Calculated properties

HSE06 predicts that an O vacancy near the interface of Al2O3 on GaN(0001) (1.7 Å into the amorphous Al2O3 from interface 2, the N face, (000-1), of GaN against Al2O3, at a site bonded to 3 Al) (remark: one site in one model; a metastable level; the defect moves or rebonds away from this site; this method missed its lab check) has a +1/0 CTL relative to the GaN VBM of 1.93 eV, a thermodynamic transition level (+1/0), energy below the conduction band edge of GaN of 1.28 eV, a (+1/0) charge transition level above the a-Al2O3 VBM of 3.20 eV and a trap level (+1/0) below E_C of a-Al2O3 of 2.24 eV.

HSE06 gives a Ga dangling bond (backed by three N) with added H near the interface of SiO2 on GaN(1-100) (at a depth of 0.6 Å in the GaN from interface 1) (remark: one site in one model; a metastable level; a lower structure may be missing; the passivant doesn't stay bonded at the defect; the defect moves or rebonds away from this site; this method missed its lab check) a +2/+1 CTL relative to the GaN VBM of 2.36 eV and a +1/0 CTL relative to the GaN VBM of 1.27 eV.